DFT results

Formula & Symmetry & Case & Functional & Remark & Result \\
\hline
gas-phase dissociative electron attachment e⁻ + SiH2(NEt2)2 → SiH2(NEt2) + NEt2⁻ & - & - & ωB97M-V//ωB97X-D3(BJ) & not checked against measurements & thermochemical reaction threshold ΔE(0 K) 3.33 eV \\
the gas-phase dissociative electron attachment e⁻ + InH2(OEt) → InH(OEt) + H⁻ & - & - & ωB97M-V//ωB97X-D3(BJ) & not checked against measurements & thermochemical reaction threshold ΔE(0 K) 2.22 eV \\
bare C54-TiSi2(001) & - & tetrakis(dimethylamido)hafnium adsorbed on a full inhibitor layer of bis(dimethylamino)dimethylsilane (bound by SiMe2(NMe2)2 → SiC4H12N* + C2H6N*; 1.3 per nm²), 1.57 nm² cell, gas at 10 Pa & transition-state theory on rev-vdW-DF2//r²SCAN+rVV10 & not checked against measurements; the slab has a lower form; with estimated vibrations & log10 θeq of the intact molecule at 250 °C, neglecting reactions -10.2 \\
TaN & P-6m2 & B at a vacancy trap on the Ta sublattice, B next to 2 N & r²SCAN+rVV10 on rescaled r²SCAN geometries & not checked against measurements & binding energy Eb between the vacancy and the B interstitial (zero-point vibrations omitted, positive if binding is favourable) 4.19 eV; trapping energy of interstitial boron at the vacancy (positive if trapping is favourable, including r2SCAN zero-point energy) 4.19 eV \\
pristine (-111) facet of monoclinic-phase HfO2 & - & ordered monolayer of the phosphonic acid C11H25O4P (R-PO(OH)2 → RPO3H* + H*, R = 11-hydroxyundecyl, H* on a surface anion) & BEEF-vdW on rev-vdW-DF2 geometries & this kind of calculation missed its lab check; at one density or more, a proton has passed between the heads, so the equation gives their average form; at one density or more, protons moved, so the layer isn't quite the equation's product & packing density with the lower energy per molecule (2.29 vs. 4.58) 2.29 molecules/nm² \\
hexagonal GaN & - & N self-interstitial complexed with the N self-interstitial (N_{i}–N_{i}), charge +1, spin 1/2, about C1 symmetry, nucleus: Ga with 4 N at 1.93 to 1.95 Å, 2.85 Å from the atom with the most spin & DD-PBE0 on HSE06 geometries & the isotropic part lacks core polarization & ⁶⁹Ga isotropic hyperfine coupling 88.7 MHz; ⁶⁹Ga anisotropic hyperfine parameter b (A∥ = a + 2b) 6.78 MHz \\
the gas-phase dissociation Ga(O)Me → GaO + CH3 & - & - & CCSD(T)//ωB97X-D3(BJ) & not checked against measurements & bond dissociation energy (BDE) at 0 K 2.97 eV \\
two-atom system of uncharged F and Ba in free space & - & lowest electronic state found, relative to the separate atoms & scalar-relativistic LDA & not checked against measurements & interatomic potential energy U(r) at r = 0.5 Å 950.5 eV; interatomic potential energy U(r) at r = 0.6 Å 547.3 eV; interatomic potential energy U(r) at r = 0.7 Å 336.4 eV; interatomic potential energy U(r) at r = 0.8 Å 204.4 eV; interatomic potential energy U(r) at r = 0.9 Å 120.8 eV; interatomic potential energy U(r) at r = 1 Å 70.31 eV \\
gas-phase electron-impact dissociative ionization e + CH2SH → HSCH⁺ + H + 2e & - & parent molecule: sulfanylmethyl radical & CCSD(T)//ωB97X-D3(BJ) & not checked against measurements & thermochemical reaction threshold ΔE(0 K) 12.37 eV \\
HfCp(NMe2)3 adsorbed on bare RuO2(110) & - & coverage 0.85 per nm², reacted: its Hf on 3 O and 1 Ru, 2 of its N on 1 Ru, rearranged, and in the adsorbate 5 Hf-C bonds opened and 1 C-N bond formed & vdW-DF2 & the same calculation in r2SCAN+rVV10 missed its lab check; other products may be lower & E_ads for reactive adsorption from the gas phase (negative if exothermic) -3.91 eV \\
bare W(110) surface & - & Si atom (in C2H6Si; bonded to 2 C, and to 3 W of the surface) of the adsorbed product of the step SiMe3* → SiMe2* + Me* (earlier: SiMe3(NMe2) dissociates at its bond to NMe2), coverage 0.88 per nm² & PBEsol ΔSCF on r²SCAN+rVV10 geometries & its lab check passed, but had no case like this; the product may have lower forms & Si 2p3/2 XPS peak position on a Fermi-referenced binding-energy scale calibrated with one measured line 99.50 eV \\
gaseous LiI⁺ & - & doublet, cation of: lithium iodide & ωB97X-D3(BJ) & - & Hirshfeld charge of the lithium atom 0.71 e; Hirshfeld charge of the iodine atom 0.29 e; Hirshfeld spin population ρ_spin(Li) 0.03; Hirshfeld spin population ρ_spin(I) 0.97 \\
4H-SiC & - & carbon vacancies, 4H polytype, hexagonal (h) C site, charge +2, no free-carrier scattering, 1e20 defects/cm³, 300 K, relaxation-time approximation & PBEsol (partly with r²SCAN force constants) + T-matrix and Boltzmann transport & the same calculation in r2SCAN missed its lab check on dopants that give free carriers; the defect's scattering is probably a little low; from a small supercell, whose images affect the defect strongly; a lower structure may have been missed; this charge state may not be the stable one & frequency up to which the spectral thermal conductivity integrates to 50% of κ_lat 2.6 THz; MFP below which phonons contribute 50% of the lattice thermal conductivity 1600 nm \\
D022 Pd3Nb & - & r2SCAN structure & LAK + Boltzmann transport with a constant relaxation time & the same calculation in r2SCAN missed its lab check on Hall coefficients for a constant mean free path & low-field Hall coefficient R0 for H ∥ a at T = 295 K 2.98 ×10⁻¹⁰ m³/C; low-field ordinary RH (295 K, H ∥ c) 4.33 ×10⁻¹⁰ m³/C; ordinary Hall effect (OHE) coefficient averaged over orientations at 295 K (weak field, negative for electrons) 3.43 ×10⁻¹⁰ m³/C \\
ZrO2 in the antipolar Pbca structure with a cation-site Si doping level of 6.25% & - & clamped to the polar phase's (001) plane at 0% biaxial strain, in its own lowest orientation, one quasi-random Zr30Si2O64 cell & r²SCAN & not checked against measurements & energy difference with respect to the film in the monoclinic phase 56.5 meV per formula unit \\
decomposition CH3NHC* → CH3NC* + H* over Ni-terminated δ-Ni2Si(100), indexed with b < a < c & - & - & r²SCAN+rVV10//rev-vdW-DF2 & the same calculation in rev-vdW-DF2 missed its lab check & Ea from the adsorbed reactant 1.17 eV \\
Cu atom inserted into amorphous TiSi & - & relaxed from the largest voids, mean over sites & PBEsol on r²SCAN geometries & not checked against measurements; a learned potential made the glass & solution energy relative to bulk Cu -0.01 eV \\
molecularly adsorbed H(acac) on Ir(211) & - & Hacac: acetylacetone (enol) & r²SCAN+rVV10//rev-vdW-DF2 & the same calculation in rev-vdW-DF2 missed its lab check on binding energies & Gibbs adsorption energy within the harmonic approximation at 200 °C and 10 Pa -1.29 eV; Gibbs adsorption energy within the harmonic approximation at 300 °C and 10 Pa -0.99 eV; Gibbs adsorption energy within the harmonic approximation at 400 °C and 10 Pa -0.69 eV \\
melt-quenched amorphous InGaZnO4 (quench rate 3 K/ps) & - & O atom (bonded to 2 Ga and 1 Zn; 3.21 Å from the defect) at interstitial H (charge -1; as H on metal; nearest metals Ga at 1.6 Å, Zn at 1.8 Å, Zn at 2.5 Å, Ga at 2.6 Å and Zn at 2.7 Å) & LAK on r²SCAN geometries & such values missed their lab check; a learned potential made the glass; usually not the lowest form at this charge & nuclear quadrupole coupling constant C_Q of ¹⁷O 5.37 MHz \\
W2C & P-31m & Ag impurity, rich limits set by the pure elements or spontaneous vacancies, ignoring other compounds & RPBE on r²SCAN geometries & not checked against measurements & activation energy for interstitial diffusion at equilibrium under W-rich conditions, referenced to the most stable site 5.17 eV; activation energy for interstitial diffusion at equilibrium under C-rich conditions, referenced to the most stable site 5.22 eV \\
deprotonation of aqueous C4H5O5⁻ to give C4H4O5²⁻ and H⁺ & - & ligand, in any protonation state: L-malate & PBE0-D3(BJ)/SMD//B3LYP-D4 with no outer waters and a literature proton hydration energy & the same calculation in ωB97M-V/SMD missed its lab check; the method's mean absolute error on like measurements is 3.8 log units & −log Ka at 25 °C 12.5 \\
the reaction CH2CHC* → CHCHC* + H* on Ni/Si-terminated NiSi(111) & - & - & harmonic transition-state theory on r²SCAN+rVV10//rev-vdW-DF2 & the same calculation in rev-vdW-DF2 missed its lab check on barriers & log10(kf/s⁻¹) at 200 °C 3.1; log10(kf/s⁻¹) at 300 °C 4.9; log10(kf/s⁻¹) at 400 °C 6.2; lg(k_rev/s⁻¹) at 300 °C, site-normalised, unit coverages 1.4 \\
AlCl3F* → AlCl2F* + Cl* on the Al-terminated Al3Ti(110) surface & - & - & RPBE//rev-vdW-DF2 & the top lies below the separated reactants or products & Ea from the adsorbed reactant -0.01 eV \\
amorphous In-Zn oxide (In:Zn = 1:3) & - & O atom (neighbours Zn at 1.92 Å (which has 4 O), In at 2.09 Å (6 O), In at 2.15 Å (5 O)), defect-free, quenched sample 1, 1 eV broadening, energy scale calibrated to ZnO's measured peak & r²SCAN with a full core hole & such values missed their lab check; a learned potential made the glass & leading-edge position of the O K-edge XAS at σ_abs = 0.25 Mb 531.49 eV; absorption-weighted mean photon energy ⟨E⟩ at the O K edge from 528 to 548 eV 538.31 eV; location of the 1st of 3 maxima in the O K-edge absorption cross-section 533.3 eV; photon energy of O K-edge absorption peak 2 of 3 536.5 eV; energy of the 3rd of 3 peaks in the O K-edge XAS spectrum 538.7 eV \\
geversite (PtSb2) & - & r2SCAN structure & r²SCAN & its Fermi surface is small, so slight doping could change this greatly; it has a gap, or nearly one, in some functional, so may be no metal & areal ballistic conductance for transport normal to the (001) plane 0.0120 ×10¹⁵ S/m²; areal ballistic conductance for transport normal to the (110) plane 0.0119 ×10¹⁵ S/m²; areal ballistic conductance for transport normal to the (111) plane 0.0119 ×10¹⁵ S/m² \\
initially clean Cu(100) after adsorption of 1.0 H atoms per nm² & - & removal of one surface atom as CuH(g), 1.01 nm² cell & r²SCAN+rVV10 & not checked against measurements; an upper bound & minimum removal energy over the sites sampled, any ligands coming from the surface 4.37 eV \\
the gas-phase ion-pair formation e⁻ + Zr(CH2SiMe3)Cl3 → Zr(CH2SiMe3)Cl2⁺ (rearranged) + Cl⁻ + e⁻ & - & - & PBE0-D3(BJ)//ωB97X-D3(BJ) & not checked against measurements & thermochemical reaction threshold ΔE(0 K) 7.43 eV \\
interface-adjacent O vacancy in the SiO2/4H-SiC(11-20) heterostructure & - & 4.4 Å into the amorphous SiO2 from interface 1, at a site bonded to 2 Si & HSE06 & one site in one model & net spin magnetic moment in charge state 0 0.00 Bohr magnetons; shortest Si-Si distance across the vacancy in charge state 0 2.35 Å \\
amorphous SiO2 with 4.1×10¹⁴ OH/cm² & - & reaction O-H* + (O)2Hf(NEtMe)2* → (O)3Hf(NEtMe)* + HNEtMe (later ligand exchange; following O-H* + Hf(NEtMe)4 → O-Hf(NEtMe)3* + HNEtMe and then O-H* + O-Hf(NEtMe)3* → (O)2Hf(NEtMe)2* + HNEtMe; the grafted Hf is bonded to two O of the surface), 1.45 nm² cell & rev-vdW-DF2//r²SCAN+rVV10 & not checked against measurements; may be largely strain; one patch of a glass that a learned potential made & reaction energy to the separated products 0.29 eV; energy change of reaction up to the adsorbed products -0.72 eV; desorption energy of the gas-phase product 1.01 eV \\
the aqueous cleavage of the Ge-Si bond of GeH2(SiH3)-SiH3 (a cluster model of SiGe) by water (helped by H3PO4) & - & 3 further explicit waters, etchant at 1 mol/L, direct path with no adduct & LC-ωPBE-D3(BJ)/SMD//B3LYP-D4 & this method missed its lab check; ωB97M-V's barriers for Ge and SiGe are far above those from measured etch rates & Gibbs free energy barrier at 25 °C (largest rise from the reactants or any preceding minimum) 210.8 kJ mol⁻¹; log10 of the pseudo-first-order Eyring rate constant per bond in s⁻¹ at 25 °C and 1 mol/L etchant -24.1 \\
trimethylsilyl chloride on clean Ni(111) & - & coverage 1.20 per nm², intact & r²SCAN+rVV10 & - & q_ads (Bader, net) 0.00 e; adsorbate-induced work function change -1.36 eV; absolute value of the Hirshfeld magnetic moment on the adsorbate 0.02 Bohr magnetons \\
gallium-doped wurtzite Al0.83Sc0.17N (8.33% of cation sites) & - & stress-free, one quasi-random Al36Sc8Ga4N48 cell, single domain & PBEsol & not checked against measurements & e33 1.94 C m⁻²; e31 -0.69 C m⁻²; e15 -0.31 C m⁻²; thin-film piezoelectric stress constant e31,f (clamped) -1.57 C m⁻² \\